DFT results

With r2SCAN, we obtain for Hf2AlNbN4 in I-4m2, tetragonal a mean atomic volume of 10.8 Å^3/atom.

Calculations on TiMoN in I41md with r2SCAN yield a lowest zone-center optical phonon frequency (negative if imaginary) of 118.8 cm^-1.